With r2SCAN meta-GGA, we obtain for a neutral gallium vacancy (5-fold site) in Sr2MgGa3Sn4 (C222, orthorhombic) (relative to the pure elements, supercell of 30 atoms) a formation energy of 0.18 eV.
Calculations on the (100) surface of NbSn2 (I4/mmm) (5.4 Å film) with DFT (PBEsol) yield a density of states within about 0.2 eV of the Fermi level of 0.677 states/eV per atom.
With r2SCAN meta-GGA, we obtain for the (110) surface of MgY2Sc (P4/mmm) (5.0 Å film) a mean distance to the nearest neighbour of 3.135 Å, a distance between the film's outermost nuclei of 2.507 Å and a shortest distance between two atoms of 3.113 Å.
With DFT (PBEsol), we obtain for CdZn2STe2 (P3m1, trigonal) (remark: without LO-TO splitting) a highest zone-center phonon of 296 cm⁻¹.
With HSE06 hybrid DFT, we obtain for Co4Pd (R-3m, rhombohedral) a theoretical band gap of 0.00 eV.
Calculations on manganese at the niobium position (8-fold site) in hexagonal pentaniobium trisilicide (1 of 20 replaced) with MS-PBEl (remark: doubtful: it includes the strain energy of another functional's geometry) yield a substitution energy of 0.59 eV.
With LDA+SOC, we obtain for a (001)-oriented surface of Mg4Co (C2/c, monoclinic) (11.7 Å thick film) (remark: doubtful) a work function of 3.42 eV.
Calculations on a sheet of SnZnSSe (R3m) (3 layers) with rSCAN yield an electron effective mass of 0.50 electron masses.